Calculated properties

CoAu<sub>5</sub>, slab cut parallel to the (101) plane, approximately 11 Å thick, {331} in cubic notation, with silver replacing the outermost gold | PBEsol | mean density of states in a window of roughly ±0.2 eV centred on E<sub>F</sub> 0.689 states/eV per atom | electron spin polarization in an energy window around E<sub>F</sub> -50.61 % | largest atomic spin magnetic moment 1.859 μ_B
Cu2SiSe4 [I-42m] | PBEsol | mean density of states in a window of roughly ±0.2 eV centred on E<sub>F</sub> 0.727 states/eV per atom | G<sub>H</sub> 13.06 GPa | E<sub>Hill</sub> 35.54 GPa | elastic stiffness constant C<sub>11</sub> 46.75 GPa | elastic stiffness constant C<sub>12</sub> 33.24 GPa | elastic stiffness constant C<sub>13</sub> 43.16 GPa